Within r2SCAN ΔSCF on r2SCAN+rVV10 geometries, a surface Hf atom (bonded to 6 O, and to Cl of the adsorbate; 1.1 Å below the adsorbate-free surface's top heavy atom) beside reacted SiMe3Cl (split into C3H9Si (on O) and Cl (on Hf)) on hydroxylated m-HfO2(001) at a bridging OH coverage of 7.6 nm⁻² (surface coverage 0.95 nm⁻²) (remark: its lab check passed, but had no case like this; its calibration, in a metal, may not carry over; other products may be lower; less sure for a transition metal in a compound) is found to have a Hf 4f7/2 binding energy (referenced to the vacuum level of the adsorbate-free surface, calibrated to one measured line) of 21.29 eV.